Simulation summary

F4NaY (space group P4/mmm, No. 123) | evGW0@PBEsol | computed band-gap energy 11.02 eV
Cu3O2Tl (space group P2, No. 3), pressure: 5 GPa | WC | computed band-gap energy 0.00 eV
Cl6GeTlY (space group P312, No. 149) | HSE | computed band-gap energy 4.68 eV
As2B3N (space group Cmc21, No. 36) | DD-PBE0 | computed band-gap energy 2.33 eV
Ba2CdO6Zn3 (space group C2, No. 5) | r2SCAN+D3(BJ)-ATM | computed band-gap energy 1.72 eV
Au2Cu2Sn (space group I4mm, No. 107) | vdW-DF-cx (remark: doubtful: it relaxed to a cell whose proportions differ from the given one's by over 8%) | computed band-gap energy 0.00 eV
ordered Mg0.5Hg0.5S (space group P-4m2, No. 115), pressure: 2 GPa | PBE0@PBE | computed band-gap energy 2.91 eV
BaMgS2 (space group Cmcm, No. 63) | GLLB-SC | computed band-gap energy 4.61 eV